Calculated properties

PBEsol gives GaB3As2Sb2 [P3m1] (uniaxially strained by +0.8% along [0001]) a lattice parameter a of 3.669 Å, a unit cell dimension c of 12.38 Å, a density ρ of 5.699 g/cm3, an average distance from each atom to its closest neighbor of 2.183 Å, a smallest first-neighbour distance of arsenic of 2.088 Å and a longest As–X distance (X = first-shell neighbor) of 2.353 Å.
r2SCAN gives BaHgGeSe4 [Ama2] a longest Se–X distance (X = first-shell neighbor) of 2.568 Å.
PET-OMAD-S (machine-learned potential) predicts that Sc3CuS3Te2 [P-62m] has a volume per atom of 32 Å^3/atom.
HSE06@PBE predicts that AlGe2TaO6 [Fm-3m] has a calculated E_g^dir of 3.205 eV.